DFT results

Compound & Symmetry & Method & ε_elec from r2SCAN \\
\hline
MgAl3GeN5 & No. 20 & r2SCAN & 4.45 \\
Ca4CoHf5Ti5TaO28 & P1 & r2SCAN & 4.96 \\